When SrCo2Ge2 (I4/mmm) is calculated with r2SCAN, the max. atomic moment is 1.33 μB, the μ_0M_s is 0.00 T, the abs(P(E_F)) is 0.0 % and the energy by which FM order is favored over the best competing order is -31 meV per magnetic atom.

We ran r2SCAN on BiTaOF6 (P21/m) and found that its theoretical density is 6.77 g/cm³ and its cohesive energy (E_coh) is 5.07 eV/atom.

We ran r2SCAN on hexagonal As1 Ge1 K1 (P6_3mc, #186) and found that its ε_elec from r2SCAN is 9.16.

When cubic Al1 Au1 (P2_13, #198) is calculated with r2SCAN, the theoretical density is 11.24 g/cm³, the formation energy with respect to competing phases is 94 meV per atom, the cohesive energy (E_coh) is 3.82 eV/atom and the N(E_F) is 0.15 per eV per atom. In experiments on Al1 Au1 (distorted MnP (B31) type, P21/m), the density is 11 g/cm³ (X-ray density, Guinier X-ray diffraction).